{"compound": "ScZrTaO6", "space_group": "P42nm, no. 102", "system": "(001) biaxial strain, ε = -2.4%", "method": "r2SCAN meta-GGA", "average in-plane stress (σxx + σyy)/2 (tensile > 0) [GPa]": -9.273}
{"compound": "BaPd2Ag4", "space_group": "I4/mmm", "method": "r2SCAN meta-GGA", "volume [A^3/atom]": 20}
{"compound": "ordered PbGe0.25Sn0.75", "space_group": "P-43m, no. 215", "method": "r2SCAN meta-GGA", "remark": "without LO-TO splitting", "maximum zone-center phonon frequency (no LO-TO splitting) [1/cm]": 170}
{"compound": "V2PdN", "space_group": "P63/mmc", "system": "on the lattice of Ti2PdN", "method": "HISS", "calculated VBM–CBM gap [eV]": 0.0}
{"compound": "CuGaAl", "space_group": "F-43m, no. 216", "method": "SevenNet-0 (machine-learned potential)", "volume [A^3/atom]": 16}
{"compound": "SrMoO4", "space_group": "Cmcm", "method": "DFT (PBEsol)", "length of lattice vector a [Å]": 7.599, "b [Å]": 6.736, "unit-cell edge length c [Å]": 7.645, "calculated density [g/cm^3]": 4.202, "avg. NN distance rNN [Å]": 1.888, "experiment": "SrMoO4 (I41/a): density = 4.662 g/cm³ (298 K)"}
{"compound": "Cu2Si", "space_group": "Fm-3m, no. 225", "method": "DFT-LDA", "heat of formation [eV/atom]": 0.0}
{"compound": "FrRb2TaO4", "space_group": "I-42m, no. 121", "system": "under biaxial strain of +2% in the (001) plane, other dimensions fixed", "method": "r2SCAN+D3(BJ)-ATM", "E_strain [meV atom⁻¹]": 4.470, "average in-plane stress (σxx + σyy)/2 (tensile > 0) [GPa]": 1.438}
{"compound": "Ba2AgP", "space_group": "R-3m, no. 166", "method": "r2SCAN meta-GGA", "Debye temperature (elastic) [K]": 166.9}
{"compound": "CaPdSn", "space_group": "P4/nmm", "method": "DFT (PBEsol)", "D(E) averaged from about 0.2 eV below to about 0.2 eV above EF [states/eV per atom]": 0.626, "isotropic shear modulus μ (Hill approximation) [GPa]": 20.08, "modulus of elasticity (Hill average) [GPa]": 53.83, "c11 [GPa]": 90.49, "c12 [GPa]": 30.58, "c13 [GPa]": 41.66}
{"compound": "Nb2MoIr", "space_group": "Fm-3m, no. 225", "method": "DFT (PBEsol)", "bulk modulus K [GPa]": 257}
{"compound": "ordered Ba0.5Sr0.5Pb2As2", "space_group": "P2/m, no. 10", "method": "r2SCAN+rVV10+SOC", "heat of formation [eV/atom]": -0.7}
{"compound": "Ba2CdWO6", "space_group": "I4/m, no. 87", "method": "SevenNet-l3i5 (machine-learned potential)", "softest optical mode frequency at q = 0 (negative if unstable) [1/cm]": 11.84}
{"compound": "AgCuHgGeS4", "space_group": "I-4, no. 82", "method": "HSE06 hybrid DFT", "volume [A^3/atom]": 22}
{"compound": "CaPdBi", "space_group": "F-43m, no. 216", "method": "HSE06 hybrid DFT", "remark": "doubtful: it includes the strain energy of another functional's geometry", "heat of formation [eV/atom]": -0.8}
{"compound": "Ba2MgSeO6", "space_group": "Fm-3m, no. 225", "method": "r2SCAN+rVV10", "calculated VBM–CBM gap [eV]": 1.4}
{"compound": "InB3N4", "space_group": "P-43m, no. 215", "system": "under an applied pressure of 3 GPa", "method": "HSE06+BSE", "binding energy Eb of the lowest-energy direct exciton [eV]": 0.275, "refractive index n at 589 nm with electron-hole interaction": 2.375}
{"compound": "CaCu2Sn2", "space_group": "C2/m, no. 12", "system": "-1.5% strain along the [001] axis, no transverse cell relaxation", "method": "BLYP", "D(E) averaged from about 0.2 eV below to about 0.2 eV above EF [states/eV per atom]": 0.427}
{"compound": "Nb3N", "space_group": "R-3c, no. 167", "method": "r2SCAN meta-GGA", "calculated density [g/cm^3]": 8.161, "avg. NN distance rNN [Å]": 2.149, "length of lattice vector a [Å]": 5.256, "unit-cell edge length c [Å]": 14.94, "⟨d⟩ from the Nb site to its 2 NNs [Å]": 2.149}
{"compound": "CaBi2ZrO6", "space_group": "R3, no. 146", "system": "under an applied pressure of 6 GPa", "method": "r2SCAN0", "calculated VBM–CBM gap [eV]": 5.2}
{"compound": "Ag4Zn2InGa", "space_group": "Cmmm", "method": "HSE06 hybrid DFT", "bulk modulus K [GPa]": 78}
{"compound": "h-TiAl2", "method": "rMS-RPBEl", "D(E) averaged from about 0.2 eV below to about 0.2 eV above EF [states/eV per atom]": 0.421}
{"compound": "CaYPS", "space_group": "R3m, no. 160", "method": "rSCAN", "remark": "doubtful: it includes the strain energy of another functional's geometry", "heat of formation [eV/atom]": -2.1}
{"compound": "Ag4Pt2GaGe", "space_group": "P-6m2, no. 187", "method": "HSE06 hybrid DFT", "remark": "doubtful: it includes the strain energy of another functional's geometry", "heat of formation [eV/atom]": -0.2}
{"compound": "ZrNbAs", "space_group": "I4/mmm", "method": "optB88-vdW", "volume [A^3/atom]": 19}
{"compound": "Pd4Mo", "space_group": "R-3m", "method": "r2SCAN meta-GGA", "(ρλ)_c [10⁻¹⁶ Ω m²]": 16.20}
{"compound": "Sr2AlNbO6", "space_group": "Fm-3m", "system": "+2% biaxial strain in the (001) plane", "method": "r2SCAN meta-GGA", "calculated density [g/cm^3]": 5.356, "avg. NN distance rNN [Å]": 2.097, "shortest center-to-vertex distance in the O coordination polyhedron [Å]": 1.873, "distance from oxygen to the furthest atom in its first coordination sphere [Å]": 2.008, "relative change in the (001) interplanar spacing [%]": -1.358}
{"compound": "Au2In2SnSb", "space_group": "R3m", "method": "PET-OMAD-S (machine-learned potential)", "c44 [GPa]": 7.39, "Poisson's ratio (Hill)": 0.453, "longitudinal acoustic velocity (polycrystalline average) [km/s]": 2.812, "polycrystalline shear wave velocity [km/s]": 0.829, "Debye temperature (elastic) [K]": 97.04}
{"compound": "CsAcSe2", "space_group": "P63/mmc, no. 194", "system": "(11-20) biaxial strain, ε = +1.6%", "method": "r2SCAN meta-GGA", "relative change in the (11-20) interplanar spacing [%]": -1.037}
{"compound": "Ag3BiS2Te2", "space_group": "C2", "method": "r2SCAN+SOC", "remark": "doubtful: it includes the strain energy of another functional's geometry", "heat of formation [eV/atom]": 0.0}
{"compound": "Pb2TeBr2", "space_group": "R-3m", "method": "rVV10", "volume [A^3/atom]": 36}
{"compound": "Ag2GeSTe2", "space_group": "Cmc21, no. 36", "method": "MS2", "remark": "doubtful: the gap is so narrow that the bands may be crossed or inverted", "calculated VBM–CBM gap [eV]": 0.1}